Computed values

r²SCAN run on Mg16Al12Sn in Cm finished: electrons per atom (filled shells, Al 3p) = 3.0, band centre from the Fermi level (filled shells, Al 3p) = -3.31 eV, electrons per atom (filled shells, Sn 5s) = 1.6, band centre from the Fermi level (filled shells, Sn 5s) = -7.35 eV, electrons per atom (filled shells, Sn 5p) = 3.3, band centre from the Fermi level (filled shells, Sn 5p) = -3.45 eV
r2SCAN shifted to the HSE06 gap run on Rb2PdTe3O12 in R-3m finished: onset of direct absorption at 1 per μm = 3.21 eV, calculated onset above band gap = 0.25 eV, onset of direct absorption at 10 per μm = 3.83 eV, direct absorption at 589 nm = 0.00 per μm, efficiency of an ideal solar cell 0.5 μm thick by direct absorption = 2.8 %
r2SCAN+rVV10 shifted to the HSE06 gap run on elpasolite Cs2NaBiBr6 finished: onset of direct absorption at 10 per μm = 4.24 eV, direct absorption at 589 nm = 0.00 per μm, efficiency of an ideal solar cell 0.5 μm thick by direct absorption = 0.0 %
r2SCAN+rVV10 run on MnPtSe4 in C2/m finished: shear modulus = 22.8 GPa, Young's modulus = 57.2 GPa, Poisson ratio = 0.26, density = 7.37 g/cm³, hydrostatic bulk modulus = 25.4 GPa, universal anisotropy index = 5.1
r²SCAN run on NiPt2Zn8 in Immm finished: permittivity at 633 nm (ε1) = -11, permittivity at 633 nm (ε2) = 19
r²SCAN run on SrRhIn2Al2 in Pmma finished: unscreened plasma energy of free electrons = 3.65 eV, least unscreened plasma energy over polarisations = 3.01 eV, lowest plasmon = 13.10 eV, sunlight absorbed by an opaque piece = 45 %, daylight through a 10 nm film = 14 %, width of hyperbolic range = 0.00 eV
HSE06 run on Sm3TaO7 in C2221 (remark: 4f levels left out) finished: calculated band gap = 5.12 eV
r2SCAN+U run on parabrandtite (Ca2Mn(AsO4)2·2H2O) finished: magnetic moment = 0.00 μB/atom
r²SCAN run on CaLaNi10 in Pmmm finished: volume = 13.7 Å³/atom
r2SCAN+U run on SrCeVO4 in I4mm finished: formation energy = -3.20 eV/atom
r²SCAN run on Sr2Au3Sn4Ge in P-4m2 finished: unscreened plasma energy of free electrons = 3.36 eV, least unscreened plasma energy over polarisations = 2.10 eV, lowest plasmon = 11.92 eV, plasmonic quality −ε1/ε2 at 633 nm = 0.01, sunlight absorbed by an opaque piece = 39 %, daylight through a 10 nm film = 25 %
r²SCAN run on AuZn6Ga2 in Immm finished: formation energy = -0.02 eV/atom
r2SCAN+rVV10 run on Rb2BaPaS4 in P2/m finished: hole mass (along b) = 9.8 m_e, hole mass (at 6° from a) = 47 m_e
r2SCAN + SOC run on RbLaHgSe3 in Cmcm finished: valence spin splitting = 0.00 meV, valence spin splitting coefficient α = 0.00 eV Å, conduction spin splitting = 0.00 meV, conduction spin splitting coefficient α = 0.00 eV Å
r2SCAN+rVV10 run on HgN3 in P21/c finished: mean Bader charge (Hg) = 0.59 e, mean Bader charge (N) = -0.20 e
r²SCAN run on Li4Al3Si3O12Cl in P-43n finished: electron effective mass = 0.51 m_e
r²SCAN run on orthopyroxene magnesium metagermanate finished: electron effective mass = 0.40 m_e
r2SCAN+rVV10 run on La2NiBi4 in P-4m2 finished: mean Bader charge (La) = 1.47 e, mean Bader charge (Ni) = -0.44 e, mean Bader charge (Bi) = -0.62 e
r²SCAN run on ZrIrPtZn in I-4m2 finished: electrons per atom (filled shells, Zn 3d) = 9.9, band centre from the Fermi level (filled shells, Zn 3d) = -7.45 eV
r²SCAN run on LaNiPt in P-6m2 finished: plasma frequency = 2.81 eV, rms Fermi velocity = 3.85 ×10⁵ m/s, resistivity times mean free path = 27.0 ×10⁻¹⁶ Ω m², lowest plasma frequency = 2.67 eV, highest plasma frequency = 3.07 eV, resistivity times mean free path along best axis = 23.2 ×10⁻¹⁶ Ω m²
r²SCAN run on Tl2AgBiF6 in C2/m finished: distance to the next valence band = 0.53 eV
r2SCAN+rVV10 run on Li2AgScI6 in R3 finished: volume = 31.6 Å³/atom
r²SCAN run on NiPdB in Fdd2 finished: quadrupole coupling size (Pd) = 57.3 MHz, highest NQR line (Pd) = 16.0 MHz, field gradient Vzz (B) = 0.21 ×10²¹ V/m², field gradient's asymmetry (B) = 0.35, quadrupole coupling size (B) = 0.203 MHz, highest NQR line (B) = 0.104 MHz
r²SCAN run on FeRu4Ir4 in I4/mmm finished: sizes of spin moments (with spin-orbit coupling, Fe) = 3.01 μB, net spin moment (with spin-orbit coupling) = 2.37 μB per formula unit